crystal & case & method & remark & ΔE vs. bulk m-phase (P21/c) and free H$_{2}$O at 0 K [meV per cation] & relative energy (vs. this slab's lowest-energy structure found) [meV per cation] \\
\hline
a free-standing (112) film of 8 cation layers cut from tetragonal (P42/nmc) HfO2 & indexed on a 3.6 × 3.6 × 5.2 Å cell, with 3 H2O taken up on each face per 36 Å² cell & r²SCAN+rVV10 & not checked against measurements; it may have no barrier to the lower form; only metastable & 90.2 & 135 \\